Computed values

| compound | symmetry | case | theory | result |
|---|---|---|---|---|
| ordered GaP<sub>0.5</sub>As<sub>0.5</sub> | P1 | biaxially strained by +2% in the (010) plane ({110} in cubic notation) | DFT (PBEsol) | lattice constant a 3.882 Å; lattice constant b 6.909 Å; lattice constant c 6.930 Å |
| Mg-Rh-In compound MgRh<sub>3</sub>In<sub>2</sub> | P-3m1 | substitutional lead impurity at the indium site (PbIn), site fraction 1/12 | DFT (r2SCAN) | lattice constant a 4.490 Å; lattice constant c 5.486 Å; mean distance from the doped site to its 8 nearest neighbours 2.747 Å; change in volume per atom 0.576 % |
| Ga<sub>5</sub>Al<sub>2</sub>P<sub>4</sub>Sb<sub>3</sub> | Cm | - | DFT (r2SCAN) | lattice constant a 7.050 Å; lattice constant b 4.071 Å; lattice constant c 23.50 Å |
| TiVW<sub>4</sub>N<sub>6</sub> (titanium vanadium tungsten nitride) | Pm | substitutional oxygen impurity at the nitrogen site (O<sub>N</sub>) (site 4 of 6), site fraction 1/12 | DFT (r2SCAN) | lattice constant a 5.678 Å; lattice constant b 2.819 Å; lattice constant c 7.512 Å; mean distance from the doped site to its 6 nearest neighbours 2.202 Å; change in volume per atom 0.416 % |
| CsRbK<sub>2</sub>OI<sub>2</sub> | I4mm | - | DFT (r2SCAN) | lattice constant a 5.428 Å; lattice constant c 18.48 Å |
| Co<sub>7</sub>Ge<sub>2</sub>Si<sub>2</sub> | P-6m2 | - | DFT (r2SCAN) | lattice constant a 3.866 Å; lattice constant c 10.01 Å |
| Pd<sub>2</sub>AsTe | P2<sub>1</sub>/c | substitutional tin impurity at the arsenic site (SnAs), site fraction 1/8 | DFT (r2SCAN) | lattice constant a 8.275 Å; lattice constant b 6.602 Å; lattice constant c 5.878 Å; mean distance from the doped site to its 7 nearest neighbours 2.775 Å; change in volume per atom 1.022 % |
| Cu<sub>2</sub>PS<sub>4</sub> | I-42m | substitutional selenium impurity at the phosphorus site (SeP), site fraction 1/8 | DFT (r2SCAN) | lattice constant a 5.432 Å; lattice constant c 9.232 Å; mean distance from the doped site to its 4 nearest neighbours 2.243 Å; change in volume per atom 0.227 % |